Computed values

Within DFT-r2SCAN, a neutral Sb-on-P antisite (SbP) in Sc4C2SbP (No. 187) (32-site supercell) is found to have a density of states N(E) averaged over approximately EF ± 0.4 eV of 0.235 states/eV per atom.